DFT results

[TASK] Si on Ga's site near the interface of amorphous SiO2 on β-Ga2O3(-201), 2.5 Å from interface 1 on the β-Ga₂O₃ side (remark: one site in one model; shallow levels aren't counted): stable charge across the gap of β-Ga2O3 = 1 e
[DFT-HSE06] O vacancy with added F near the interface of amorphous Al₂O₃ on β-Ga₂O₃(2̄01), 3.1 Å into the a-Al₂O₃ from interface 1 (remark: one site in one model; shallow levels aren't counted): stable charge across the gap of β-Ga2O3 = 1 e